| crystal | space group | theory | theoretical smallest direct gap [eV] |
|---|---|---|---|
| trigonal Li2CaSiO4 | P3_121 | revTPSS | 5.237 |